Task: estimate the r2SCAN result for the Al3Ir(001) surface (Cmcm) (4.2 Å film).
Answer: calculated VBM–CBM gap 0.00 eV

Q: What does MN12-SX give for AlInSe3 (Cmc21)?
A: The calculated VBM–CBM gap is 1.62 eV.